Calculated properties

When a C atom (bonded to 3 C, and to Ru of the surface) of intact adsorbed Pt(MeCp)Me3 on clean (110) surface of RuAl (coverage 1.00 per nm²) is calculated with r²SCAN on r²SCAN+rVV10 geometries (remark: partly dissociated, with a bond stretched by over 18%; at best metastable, as a reacted form is lower), the atoms-in-molecules (AIM) charge on C in the ground state is -0.07 e, the atoms-in-molecules (AIM) charge on C with the core vacancy present and its charge counted is -1.15 e and the extra electrons in the adsorbate's Bader volumes with the core hole relative to the ground state (overestimate of charge transfer) is 0.84. We ran ωB97M-V//r²SCAN+rVV10 on aniline adsorbed on Si(100)-(2×1), with one OH and one H on each dimer, and every OH on the same side of the row (coverage 0.85 per nm², intact) (remark: not checked against measurements) and found that its E_ads (negative for stable adsorption) is -0.78 eV. We ran ωB97M-V/SMD//B3LYP-D4 with no outer waters on [Zn(OH)₄]²⁻(aq) (tetrahedral, singlet) and found that its smallest WBI between Zn and coordinated OH⁻ is 0.18 and its largest Zn–O(hydroxo) Wiberg bond index is 0.19. When As on S's site in wurtzite CdS in P63mc (in the growth that favours it most, with chemical potentials relative to the elements of -0.1 eV for As and -1.38 eV for S) is calculated with r²SCAN+rVV10 with HSE06 band edges (remark: an unsure finite-size correction; not checked against measurements), the defect formation energy of the +5 charge state for E_F at the valence band edge is 0.31 eV.